DFT results

ZnO (wurtzite), Cd content 25% of cation sites, (0001) growth plane, +2% biaxial strain, disorder represented by a single quasi-random Zn36Cd12O48 supercell | r2SCAN+rVV10 | average QTAIM atomic charge of Cd 1.22 e